Formula  Symmetry  Case  Method  Mean outward shift of the defect site's first shell of neighbours [Å]  Largest shift of a host atom [Å]
Sc2Ni5Cu5  Pmmm, no. 47  V_Ni^{0} (next to 5 Cu and 3 Ni), 24-atom supercell  r2SCAN  -0.035  0.203